compound & space group & system & method & remark & result \\
\hline
Mg3MoP4 & Pmn21 & +1% uniaxial strain along [100], other dimensions held & PBEsol & - & energy relative to the unstrained cell 0.560 meV/atom; uniaxial stress, positive in tension 0.767 GPa \\
Al4PAsSb2 & No. 160 & [1-100]–[11-20] shear strain: +1.2% & optB88-vdW & - & energy relative to the unstrained cell 0.452 meV/atom; shear stress 0.464 GPa \\
GaAl3N4 & P-4m2 & +1% biaxial strain in the (100) plane & PET-OMat-S (machine-learned potential) & - & energy relative to the unstrained cell 2.888 meV/atom; mean in-plane stress, positive in tension 4.162 GPa \\
AgCu2I4 & No. 111 & +2.4% (001) biaxial strain & HSE06 & - & energy relative to the unstrained cell 1.869 meV/atom; mean in-plane stress, positive in tension 0.460 GPa \\
MgAs2 & No. 98 & [110]–[001] shear strain: +1.8% & PET-OMat-S+D3(BJ) (machine-learned potential) & - & energy relative to the unstrained cell 0.531 meV/atom; shear stress 0.389 GPa \\
Li10N3Br & No. 187 & +1% (0001) biaxial strain & PBEsol+D3(BJ) & - & energy relative to the unstrained cell 0.822 meV/atom; mean in-plane stress, positive in tension 1.260 GPa \\
BN & No. 42 & [001]–[010] shear strain: +1.8% & LDA & - & energy relative to the unstrained cell -0.034 meV/atom; shear stress -0.073 GPa \\
Ca3GaO & Pm-3m & -1.6% biaxial strain in the (001) plane & LDA & doubtful: the k-mesh, or the interpolation on it, may be too coarse & energy relative to the unstrained cell 3.925 meV/atom; mean in-plane stress, positive in tension -1.653 GPa \\
Mo3SSe4Te & No. 8 & -3.6% biaxial strain parallel to (100), zero out-of-plane strain & LDA & - & energy relative to the unstrained cell 31.71 meV/atom; mean in-plane stress, positive in tension -7.690 GPa \\
NaBiHf2O6 & No. 146 & uniaxially strained by +1% along [11-20] & r2SCAN & - & energy relative to the unstrained cell 0.802 meV/atom; uniaxial stress, positive in tension 1.916 GPa \\
In3GaAl2N6 & No. 156 & +2.4% (0001) biaxial strain & r2SCAN & - & energy relative to the unstrained cell 14.42 meV/atom; mean in-plane stress, positive in tension 7.079 GPa \\
CsAgMgTe2 & No. 119 & uniaxially strained by +3% along [100] & PBEsol+D3(BJ)-ATM & - & energy relative to the unstrained cell 4.054 meV/atom; uniaxial stress, positive in tension 1.441 GPa \\
W2TiSiC4 & No. 156 & -1% (0001) biaxial strain & PET-MAD-S 1.6 (machine-learned potential) & - & energy relative to the unstrained cell 1.828 meV/atom; mean in-plane stress, positive in tension -2.431 GPa \\
2H-ZnS & - & -1% (10-10) biaxial strain & PBEsol & - & energy relative to the unstrained cell 2.114 meV/atom; mean in-plane stress, positive in tension -1.425 GPa \\
MgZn2S2Te & No. 44 & uniaxially strained by -1.6% along [100] & PET-OMAD-S (machine-learned potential) & - & energy relative to the unstrained cell 1.383 meV/atom; uniaxial stress, positive in tension -1.209 GPa \\
ZnHgSeTe & No. 156 & +3% (001) biaxial strain & PBEsol & - & energy relative to the unstrained cell 13.07 meV/atom; mean in-plane stress, positive in tension 2.384 GPa \\
GaAlB2N4 & No. 38 & -2.25% biaxial strain parallel to (001), zero out-of-plane strain & PET-OMat-S (machine-learned potential) & - & energy relative to the unstrained cell 15.40 meV/atom; mean in-plane stress, positive in tension -13.68 GPa \\
BaGeO3 & No. 148 & -0.5% (11-20) biaxial strain & r2SCAN & - & energy relative to the unstrained cell 0.370 meV/atom; mean in-plane stress, positive in tension -0.839 GPa \\
SiO2 & No. 20 & uniaxially strained by +3% along [001] & PET-MAD-S 1.6 (machine-learned potential) & - & energy relative to the unstrained cell 2.229 meV/atom; uniaxial stress, positive in tension 1.453 GPa \\
hexagonal GaTe & - & [11-20]–[1-100] shear strain: +5.4% & r²SCAN+D3(BJ) & - & energy relative to the unstrained cell 8.389 meV/atom; shear stress 1.635 GPa \\
Al4CO4 & No. 36 & +1% biaxial strain parallel to (001), zero out-of-plane strain & PET-OMAD-S+D3(BJ) (machine-learned potential) & - & energy relative to the unstrained cell 2.387 meV/atom; mean in-plane stress, positive in tension 3.051 GPa \\
Ca4SeTe3 & No. 65 & uniaxially strained by -1.5% along [010] & SevenNet-l3i5 (machine-learned potential) & - & energy relative to the unstrained cell 1.564 meV/atom; uniaxial stress, positive in tension -1.103 GPa \\
K2ThBr6 & P-31m & +1% uniaxial strain along [11-20] & PET-OMat-S+D3(BJ) (machine-learned potential) & - & energy relative to the unstrained cell 0.159 meV/atom; uniaxial stress, positive in tension 0.130 GPa \\
chalcopyrite AgGaS2 & No. 122 & uniaxially strained by +0.75% along [001] & WC & - & energy relative to the unstrained cell 0.108 meV/atom; uniaxial stress, positive in tension 0.234 GPa \\
SnTaNbO6 & No. 8 & -1% (001) biaxial strain & Hartree-Fock & doubtful: it relaxed to a cell whose proportions differ from the given one's by over 8% & energy relative to the unstrained cell 1.992 meV/atom; mean in-plane stress, positive in tension -1.959 GPa \\
HfSnO4 & No. 65 & -4.5% biaxial strain parallel to (001), zero out-of-plane strain & PBEsol & - & energy relative to the unstrained cell 79.88 meV/atom; mean in-plane stress, positive in tension -25.16 GPa \\
beta-SnTe & - & uniaxially strained by +1% along [110] & LDA & - & energy relative to the unstrained cell 0.586 meV/atom; uniaxial stress, positive in tension 0.618 GPa \\
MnOsAl & No. 129 & ε = +2% along [100], all other strain components zero & PET-OMat-S (machine-learned potential) & - & energy relative to the unstrained cell 6.055 meV/atom; uniaxial stress, positive in tension 7.248 GPa \\
CaO & P63/mmc & -0.75% biaxial strain in the (0001) plane & rigid-ion Morse (force field) & - & energy relative to the unstrained cell 1.164 meV/atom; mean in-plane stress, positive in tension -1.830 GPa \\
Ba2Y2O5 & No. 12 & uniaxially strained by -3% along [100] & PBEsol & - & energy relative to the unstrained cell 5.834 meV/atom; uniaxial stress, positive in tension -3.668 GPa \\
InGaAlN3 & No. 156 & -1% (11-20) biaxial strain & PET-OMat-S (machine-learned potential) & - & energy relative to the unstrained cell 2.783 meV/atom; mean in-plane stress, positive in tension -3.486 GPa \\
AuAlS2 & No. 13 & ε = +2.25% along [001], all other strain components zero & r²SCAN+rVV10 & - & energy relative to the unstrained cell 4.087 meV/atom; uniaxial stress, positive in tension 3.058 GPa \\